First-principles data

We ran B2GP-PLYP-D3(BJ)//ωB97X-D3(BJ) on gaseous CFBrI2 (name: bromofluorodiiodomethane) (remark: not checked against measurements) and found that its adiabatic ionization energy (the cation is rearranged) is 9.21 eV, its vertical electron affinity is 1.00 eV, its adiabatic electron affinity is 1.78 eV and its anion vertical detachment energy is 2.56 eV.

When gaseous Si(SiCl3)Cl2 (name: dichloro(trichlorosilyl)silicon) is calculated with PBE0-D3(BJ)//ωB97X-D3(BJ), the adiabatic ionization energy is 7.62 eV.